Task: estimate the rev-vdW-DF2 result for the band of the torsion of OH bonded to Si (one mode per cell) at the reacting site before the step Hf-O-H* + SiH(NMe2)3 → Hf-O-SiH(NMe2)2* + HNMe2 (earlier: HfCl4 binds at O-H and loses Cl as HCl, then H2O replaces the grafted group's Cl with OH, releasing HCl (three times)) on hydroxylated α-cristobalite SiO₂(101) (single silanols, 4.9 OH/nm²) (1.6 nm² per periodic cell) (remark: such values missed their lab check in r2SCAN+rVV10).
Answer: ν̃_harm 798 cm-1